Computed values

Within r2SCAN, CaY6ThC10 in Pm is found to have a G-modulus of 51 GPa and a Young's modulus E of 131 GPa. Ru4Ta5O18 in P42/mnm was studied in r2SCAN, where its G-modulus equals 103 GPa and its Young's modulus E equals 274 GPa. Within r2SCAN, orthorhombic Ga₃Hf₂Zn in Cmmm is found to have a G-modulus of 73 GPa and a Young's modulus E of 181 GPa. trigonal Ba₂H₆Mg in P3̄m1 was studied in r2SCAN+rVV10, where its G-modulus equals 34 GPa and its Young's modulus E equals 81 GPa.